{"formula": "Bi2InSbSTe5", "sg": "Pm", "xc": "r2SCAN+D3(BJ)", "volume [Å³ per atom]": 32}
{"formula": "VInO3", "sg": "R3c", "xc": "DFT-LDA", "magnetic moment per atom [Bohr magnetons per atom]": 0.4}
{"formula": "Au5Ta", "sg": "Amm2, orthorhombic", "case": "neutral Au-site vacancy (V_Au) (site 2 of 5), 36-atom cell", "xc": "r²SCAN", "N(E) within ~0.4 eV of EF [states/eV per atom]": 0.485}
{"formula": "InCu3O2", "sg": "Cmce", "case": "(110) surface, 9.2 Å film", "xc": "r²SCAN", "ionization energy [eV]": 4.7}
{"formula": "bismuth platinate", "sg": "Fd-3m, cubic", "case": "Ga incorporated on the Pt sublattice (Ga_Pt), 1 in 8", "xc": "r²SCAN", "lattice parameter a [angstrom]": 10.39, "average nearest-neighbor distance at the 6-coordinate dopant site [angstrom]": 2.015, "relative change in volume per atom [%]": -0.809}
{"formula": "stannite Cu2HgGeS4", "sg": "I-42m", "case": "Te substituting for Ge, 1 in 4", "xc": "PET-OMat-S+D3(BJ) (machine-learned potential)", "substitution energy [eV]": 2.4}
{"formula": "NiRhY4(010)", "sg": "C2/c, monoclinic", "case": "13.1 Å film", "xc": "r²SCAN", "E_vac − EF [eV]": 2.9}
{"formula": "Ga2SeTe2", "sg": "Cc, monoclinic", "case": "Cl incorporated on the Se sublattice (Cl_Se), 1 in 6", "xc": "MACE-MPA-0 (machine-learned potential)", "substitution energy [eV]": -0.9}
{"formula": "Ba2CuIr", "sg": "R3m, rhombohedral", "case": "neutral Ir-site vacancy (V_Ir), 28-atom cell", "xc": "HSE", "N(E) within ~0.4 eV of EF [states/eV per atom]": 0.491}
{"formula": "HfO6Sr2Ti", "sg": "C2/m, monoclinic", "case": "Zr incorporated on the Ti sublattice (Zr_Ti), 1 in 4", "xc": "r2SCAN+rVV10", "substitution energy [eV]": -0.4}
{"formula": "CuMoO4-III", "sg": "P-1", "case": "(100) surface, 9.3 Å film", "xc": "PBEsol+DMFT", "remark": "not the ground state", "maximum PM-phase persistent d-shell moment [Bohr magnetons]": 0.633, "maximum instantaneous local moment of a d shell [Bohr magnetons]": 1.600}
{"formula": "CdCu2GeS3Te", "sg": "Cm, monoclinic", "case": "As incorporated on the S sublattice (As_S) (site 1 of 2), 1 in 12", "xc": "WC", "remark": "doubtful: it includes the strain energy of another functional's geometry", "substitution energy [eV]": 1.3}
{"formula": "1T-vanadium(IV) selenide", "sg": "P-3m1, trigonal", "case": "Bi incorporated on the Se sublattice (Bi_Se), 1 in 18", "xc": "r2SCAN+D3(BJ)-ATM", "remark": "doubtful: the cells may differ in a second way, such as a distortion that only some of them made, so their differences needn't come from the stated change", "N(E) within ~0.4 eV of EF [states/eV per atom]": 0.455, "spin polarization near EF [%]": 57.85, "total spin magnetic moment of the cell [Bohr magnetons]": 11.1, "maximum local spin moment [Bohr magnetons]": 1.488}
{"formula": "CaYIr", "sg": "F-43m", "xc": "PET-MAD-S 1.6+D3(BJ) (machine-learned potential)", "Voigt–Reuss–Hill shear modulus [GPa]": 10.79, "E_VRH [GPa]": 30.74, "C11 [GPa]": 136.8, "C12 [GPa]": 32.89, "C44 [GPa]": 0.36, "ν_VRH": 0.424}
{"formula": "famatinite (Cu3S4Sb)", "xc": "DFT-LDA", "N(E) within ~0.4 eV of EF [states/eV per atom]": 0.301}
{"formula": "InAl2Sb3", "sg": "Cc", "case": "(010) surface, 13.3 Å film", "xc": "HSE", "calculated Eg [eV]": 1.3}
{"formula": "GaNiPdSc(110)", "sg": "F-43m, cubic", "case": "10.9 Å film", "xc": "HSE", "E_vac − EF [eV]": 3.9}
{"formula": "Nb8W(110)", "sg": "I4/mmm, tetragonal", "case": "13.8 Å film", "xc": "GAM", "remark": "doubtful: it includes the strain energy of another functional's geometry", "surface energy [J m-2]": 2.6}
{"formula": "pentatitanium trisilicide", "sg": "P63/mcm, hexagonal", "xc": "HSEsol", "N(E) within ~0.4 eV of EF [states/eV per atom]": 0.404}
{"formula": "O8PdPt2Zn2", "sg": "C2, monoclinic", "xc": "HSE", "calculated Eg [eV]": 2.4}
{"formula": "1T-titanium disulphide", "case": "Cd incorporated on the Ti sublattice (Cd_Ti), 1 in 9", "xc": "HSE06+D3(BJ)", "substitution energy [eV]": 5.7}
{"formula": "Al2CoCuRu2", "sg": "P4/mmm, tetragonal", "xc": "WC", "N(E) within ~0.2 eV of EF [states/eV per atom]": 1.073}
{"formula": "AlGaMn", "sg": "Amm2, orthorhombic", "xc": "r²SCAN", "remark": "doubtful", "volume [Å³ per atom]": 16}
{"formula": "Pd2Au5Ag", "sg": "Pbam", "xc": "DFT-LDA", "N(E) within ~0.4 eV of EF [states/eV per atom]": 0.382}
{"formula": "Y2Pt6Al", "sg": "C2/m", "xc": "optB88-vdW", "N(E) within ~0.2 eV of EF [states/eV per atom]": 0.442}
{"formula": "GeO6Pb2Si", "sg": "Fm-3m, cubic", "xc": "GGA-PBEsol", "enthalpy of formation [eV/atom]": -1.7}
{"formula": "Y2Ir4Ge3Si", "sg": "P-4m2", "case": "neutral Si vacancy, 40-atom cell", "xc": "r²SCAN", "average outward displacement of the defect's nearest neighbors [angstrom]": 0.007, "maximum host-atom displacement [angstrom]": 0.060}
{"formula": "Mg4ScSe5", "sg": "I4/mmm", "case": "(100) surface, 7.7 Å film", "xc": "GGA-PBEsol", "E_vac − EF [eV]": 3.4}
{"formula": "FrLiNaP", "sg": "Pmn21, orthorhombic", "xc": "GGA-PBEsol", "electron effective mass [m_0]": 0.11}
{"formula": "Ge3Ir7NiSn", "sg": "Cm, monoclinic", "xc": "r²SCAN", "density [g/cm3]": 16.50, "mean distance to the closest neighbouring atom [angstrom]": 2.524, "lattice parameter a [angstrom]": 12.35, "lattice constant b [angstrom]": 3.863, "unit-cell parameter c [angstrom]": 8.584, "cell angle beta (conventional cell) [°]": 121.1}
{"formula": "MoW3", "sg": "Fm-3m, cubic", "case": "Re incorporated on the W sublattice (Re_W) (next to 8 W), 1 in 24", "xc": "r2SCAN+SOC", "substitution energy [eV]": 0.0}
{"formula": "N3Y2Zr2(001)", "sg": "C2/m, monoclinic", "case": "11.1 Å film", "xc": "GAM", "remark": "doubtful: it includes the strain energy of another functional's geometry", "surface energy [J m-2]": 1.7}